Calculated properties

crystal, symmetry, functional, E_form [eV atom⁻¹]
WVS₂Se₂, P3m1, r2SCAN+D3(BJ), -0.89
MgZnSe₂, R3m, r²SCAN, -1.14
Ti₂HfRh₃, P4/mmm, SevenNet-l3i5 (machine-learned potential), -0.82
Zn₃SeTe₂, Cc, r²SCAN, -0.65